| formula | symmetry | case | theory | remark | result | lab value |
|---|---|---|---|---|---|---|
| K5AuI3Br | Cm | - | HSE06 | doubtful: it includes the strain energy of another functional's geometry | mixing enthalpy with respect to C2/m K5AuI4 and C2/m K5AuBr4 3.819 meV atom⁻¹ | - |
| Fe2Pt2Ga | C2/m | - | MACE-MPA-0 (machine-learned potential) | - | highest Gamma-point phonon wavenumber of the calculated cell 198.8 1/cm | - |
| V2MoPd | P4/mmm | - | PET-MAD-S 1.6 (machine-learned potential) | - | Voigt–Reuss–Hill shear modulus 81.63 GPa; isotropic Young's modulus in the Voigt–Reuss–Hill (VRH) scheme 213.9 GPa; C11 276.0 GPa; C12 143.4 GPa; C13 141.6 GPa; C33 282.6 GPa | - |
| Cu2Te2S | C2/m | -1.5% equibiaxial strain in (001) | PBEsol | - | mean atomic volume 21.7 A^3/atom | - |
| K5CuSb2 | R-3m | - | r2SCAN+D3(BJ) | - | formation enthalpy -0.49 eV per atom | - |
| Cs2K2ZnBi2 | R-3m | - | LDA | - | formation enthalpy -0.39 eV per atom | - |
| LaCoAl5 | P4/mmm | under 4.5 GPa | HSE06 | - | mean atomic volume 17.5 A^3/atom | - |
| MnAl5 | P-62m | +1.5% biaxial strain in the (0001) plane | PBEsol | doubtful | E(ε) − E(0) 5.318 meV atom⁻¹ | - |
| SrPtH4 | Immm | - | HSE06 | doubtful: it includes the strain energy of another functional's geometry | formation enthalpy -0.61 eV per atom | - |
| BaInPdCd | R3m | - | MACE-MPA-0 (machine-learned potential) | - | formation enthalpy -0.47 eV per atom | - |
| InAlP2 | P3m1 | -2.25% uniaxial strain along [0001] | LDA | - | calculated bandgap 1.40 eV | Al0.5In0.5P (alloy, F-43m): smallest direct gap 2.61 eV (film, 6e+17 carriers per cm³, p-type cladding layer in laser structure, photoreflectance) |
| AlIrZn2 | I-4m2 | - | PET-OMat-S (machine-learned potential) | - | Voigt–Reuss–Hill shear modulus 58.97 GPa; isotropic Young's modulus in the Voigt–Reuss–Hill (VRH) scheme 156.2 GPa; C11 189.7 GPa; C12 141.6 GPa; C13 112.5 GPa; C33 224.6 GPa | - |